Computed values

Task: estimate the DD-PBE0 on HSE06 geometries result for the V_Sn-Ta_Sn associate in rutile tin dioxide (P4₂/mnm) (charge -2, spin 1/2, about C1 symmetry, nucleus: Sn with 6 O at 2.02 to 2.08 Å, 2.07 Å from the atom with the most spin).
Answer: site spin magnetisation (Voronoi-cell integration) -0.007 electrons

Q: What does PBEsol on HSE06 geometries give for Al on Ga's site next to Ca on Ga's site in β-Ga2O3 (C2/m) (charge 0, spin 1/2, on the Ga site with 6 O at a mean 2.00 Å and the Ga site with 6 O at a mean 2.00 Å, about C1 symmetry, nucleus: Ga with 4 O at 1.83 to 1.87 Å, 4.19 Å from the atom with the most spin) (remark: the isotropic part lacks core polarization)?
A: The ⁶⁹Ga isotropic hyperfine coupling is -9.12 MHz and the Ga-69 dipolar hyperfine constant A_dip (A∥ = A_iso + 2A_dip) is 1.40 MHz.

Task: estimate the r2SCAN on HSE06 geometries result for N on B's site next to O on N's site in h-BN (P63/mmc) (at the measured lattice, charge 0, spin 1/2, about Cs symmetry, nucleus: B with 1 O at 1.37 Å and 2 N at 1.43 to 1.45 Å, 2.9 Å from the atom with the most spin, mean of 2 alike) (remark: in a test radical the isotropic part was over 25% off the all-electron value).
Answer: ¹¹B Fermi contact term A_iso -0.12 MHz and dipolar hyperfine coupling T of ¹¹B (A∥ = a_iso + 2T) 0.66 MHz

Q: What does DFT-HSE06 give for a •N≡Si2Ga dangling bond with the N replaced by O, near the interface of Si₃N₄ on polar-face Al₀.₂₅Ga₀.₇₅N (amorphous Si₃N₄ on Al₀.₂₅Ga₀.₇₅N(0001) (metal polarity), interface 1, 1.1 Å into the Si₃N₄) (remark: one site in one model; not checked against measurements)?
A: The passivation reaction energy (negative if exothermic) exchanging atoms with O₂ molecules and N₂ molecules at a Fermi level at mid-gap of Al₀.₂₅Ga₀.₇₅N is -3.92 eV.

Task: estimate the binary-encounter-Bethe (BEB) theory on G0W0 levels//ωB97X-D3(BJ) result for gaseous Zr(iPr)(OMe)3 (name: isopropyltrimethoxozirconium) (remark: not checked against measurements).
Answer: 10 eV total electron ionisation (EI) cross-section 0.389 Å², 12 eV total electron ionisation (EI) cross-section 1.57 Å², 15 eV total electron ionisation (EI) cross-section 4.40 Å², 20 eV total electron ionisation (EI) cross-section 10.8 Å², 30 eV total electron ionisation (EI) cross-section 19.9 Å² and 50 eV total electron ionisation (EI) cross-section 27.5 Å²

Task: estimate the PBE0-D3(BJ) on r2SCAN+rVV10 geometries result for the reaction Si-O + H2 → Si-H + H-O of one molecule with one Si-O bond in non-crystalline Zn₂SiO₄ (reaction at Si in 4-fold O coordination, cleaving a representative 1.61 Å bond to O that is linked to 1 Si and 2 Zn at 118° and 148° to the cleaved bond) (remark: the same calculation in r2SCAN+rVV10 missed its lab check on reaction energies; a learned potential made the glass; the search is unsure in glasses with a metal; reducing the cations instead may be far more favourable; the attacked bond doesn't fully break).
Answer: E(product) − E(empty glass) − E(free molecule) 1.11 eV

Q: What does rev-vdW-DF2 give for SiH₂I₂* ⟶ SiHI₂* + H* on a 10.1 nm⁻² F-precovered, Si-terminated PtSi(011) surface (b < a < c) (simulation cell of 1.58 nm² in the surface plane) (remark: this method missed its lab check on clean surfaces' barriers; the layer has a lower arrangement that the search missed; the surface itself rearranges; counts from the reactant's rearranged layer; the top may be too high, as its layer is in a higher form than the reactant's; may include a further rebuilding of the surface; it binds differently on the clean surface)?
A: The difference in gas-referenced transition-state energy between the covered and clean surfaces (covered − clean) is 0.14 eV.

Task: estimate the rev-vdW-DF2 result for the band of the rock of CH3 bonded to Si (mixed with the antisymmetric Si-C stretch of CH3 bonded to Si; the 3rd highest in wavenumber of 3 such; one mode per cell) at the reacting site after the step O-H* + HfCl4 → O-HfCl3* + HCl on alpha-cristobalite SiO₂(101) with mixed OSiMe3/OH termination (2.4 and 2.4 groups/nm², respectively) (lateral cell size 1.6 nm²) (remark: such values missed their lab check in r2SCAN+rVV10; one of several forms of this termination; the product may have lower forms).
Answer: harmonic frequency ω 693 cm⁻¹

Q: What does r2SCAN-D4/SMD//B3LYP-D4 with no outer waters give for the addition of one C₆H₈N₃O₂⁻ ligand to [Cu(H₂O)₄]⁺ in water to form neutral [Cu(C₆H₈N₃O₂)(H₂O)] with loss of 3 H₂O (ligand, in any protonation state: L-histidinate) (remark: the same calculation in ωB97M-V/SMD missed its lab check; the method's mean absolute error on like measurements is 10.1 log units)?
A: The lg K for complex formation at 25 °C is 15.9.

Q: What does DFT-HSE06 give for the O_C defect in diamond (carbon) (spin state with total moment 1 μB for defect charge +1 and 0 μB for defect charge 0) (remark: the spin is unsure; may be a broken-symmetry spin state; other motions may carry the capture; the carrier changes its orbital on the way; such barriers missed their lab check, and real ones can be far lower)?
A: The ΔE_b for h⁺ capture (Marcus), initial charge state 0 is 0.47 eV.

Task: estimate the optB88-vdW on rev-vdW-DF2 geometries result for an ordered monolayer of the carboxylic acid C5H10O2 (R-COOH → RCOO* + ½ H2, R = butyl) on bare Ir(111) (5.24 molecules per nm², 1 per cell) (remark: this kind of calculation missed its lab check; such changes were mostly too negative; noisy by about 0.05 eV).
Answer: ΔWF upon coating -2.27 eV

Task: estimate the r2SCAN+rVV10 result for a C atom (bonded to 3 H and Zn, and to Ti of the surface; one of 2 alike) of intact adsorbed ZnMe2 on bare, unpassivated (001) surface of the C54 polymorph of TiSi₂ (surface concentration Γ = 0.64 nm⁻²) (remark: the thin slab distorts; the surface is metastable, as it has a lower form).
Answer: shortest C–H bond length 1.09 Å, longest C–H bond length 1.11 Å, C–Zn bond length 2.03 Å, bond length between adsorbate C and surface Ti 2.55 Å and height along the surface normal, measured from the adsorbate-free slab's topmost heavy atom 2.6 Å